Formula	Case	Method	Remark	Result
HfO2:Sn (6.25 cat%) in the monoclinic P21/c phase	lattice-matched to the polar phase's (001) plane under +2% biaxial strain, own minimum-energy orientation, cation disorder from a single Hf30Sn2O64 SQS	r2SCAN+rVV10	-	Sn effective coordination number 6.3; mean bond distance of Sn to its bonded neighbours 2.100 Å; Hf effective coordination number 6.7; mean bond distance of Hf to its bonded neighbours 2.123 Å; O effective coordination number 3.4; mean bond distance of O to its bonded neighbours 2.124 Å
Pbca ZrO2 with 3.12% Sn cation-site substitution and 1.56% uncompensated O-site vacancies	cell and ions relaxed to zero stress, single Zr31SnO63 SQS cell	r2SCAN+rVV10	-	Sn effective coordination number 5.9; mean bond distance of Sn to its bonded neighbours 2.314 Å; Zr effective coordination number 6.8; mean bond distance of Zr to its bonded neighbours 2.147 Å; O effective coordination number 3.4; mean bond distance of O to its bonded neighbours 2.147 Å
Sn-doped tetragonal Hf0.5Zr0.5O2 (P42/nmc) with 12.5% of the cation sites substituted	cell and ions relaxed to zero stress, single Hf14Zr14Sn4O64 SQS cell	r2SCAN+rVV10	-	Sn effective coordination number 5.7; mean bond distance of Sn to its bonded neighbours 2.065 Å; Hf effective coordination number 6.4; mean bond distance of Hf to its bonded neighbours 2.128 Å; Zr effective coordination number 6.3; mean bond distance of Zr to its bonded neighbours 2.139 Å
anatase cell of 8 TiO2 units with 1 of its titanium atoms replaced by tin	(101) epilayer, biaxial strain -2%, SG Cm	r2SCAN+rVV10	not checked against measurements	effective coordination number (ECoN) of Sn 5.9; maximum displacement d_max of Sn from its ideal site 0.06 Å; maximum displacement d_max of O from its ideal site 0.13 Å
BaSnO3 (perovskite)	stress-free, space group Pm-3m	r2SCAN+rVV10	not checked against measurements	effective coordination number (ECoN) of Sn 6; maximum displacement d_max of Sn from its ideal site 0.00 Å; maximum displacement d_max of O from its ideal site 0.00 Å